Computed values

Calculations on Hf2Zr2Se7Te (Pm) (-1.5% uniaxial strain along [100]) with r2SCAN+D3(BJ) yield an energy relative to the unstrained cell of 2.072 meV/atom and a uniaxial stress, positive in tension of -1.649 GPa.